First-principles data

Task: estimate the r2SCAN result for KCuSe (P63/mmc).
Answer: shear modulus 25 GPa and Young's modulus 63 GPa

Task: estimate the r2SCAN result for tetragonal Y4MgSi3 (yttrium magnesium silicide) (I4/mcm).
Answer: shear modulus 48 GPa and Young's modulus 118 GPa

Task: estimate the r2SCAN+rVV10 result for tetragonal Li6MgTe4 (lithium magnesium telluride) (P42/nmc).
Answer: net magnetic moment 0.00 μB/atom

Task: estimate the the study of doping limits (r2SCAN, against HSE06's band edges) result for rhombohedral lithium antimonate (R-3).
Answer: p-type doping limit above the valence-band top 2.18 eV and n-type doping limit below the conduction-band bottom 0.00 eV

Q: What does r2SCAN give for tetragonal intermetallic TmAu3 (I4/mmm)?
A: The shear modulus is 29 GPa and the Young's modulus is 80 GPa.

Q: What does G0W0 with spin-orbit coupling give for triclinic Mg3Zn8SnTe12 (magnesium zinc tin telluride) (P1)?
A: The calculated band gap is 1.64 eV.

Q: What does r2SCAN give for KTaSi2O7 (P4bm)?
A: The net magnetic moment is 0.00 μB/atom.

Task: estimate the r2SCAN result for rhombohedral intermetallic Rh6Pt3Sn (R-3m).
Answer: volume 14.8 Å³/atom

Q: What does r2SCAN give for monoclinic Zr6CN5 (C2/m)?
A: The volume is 12.2 Å³/atom.

Q: What does HSE06+D3 give for tetragonal Cu3AsO4 (I-42m)?
A: The formation energy is -0.69 eV/atom.

Q: What does r2SCAN+rVV10 give for Sr4Th8Sn3Bi4Sb5 (P63mc)?
A: The formation energy is -0.93 eV/atom.

Task: estimate the r2SCAN result for the (001) surface of La2NSe (P4/nmm).
Answer: surface energy 0.43 J/m2